DFT results

ordered In<sub>0.5</sub>Ga<sub>0.5</sub>Se, 2D sheet | HSE06 (remark: doubtful: it includes the strain energy of another functional's geometry) | energy of mixing from InSe and GaSe as such sheets: 14.13 meV/atom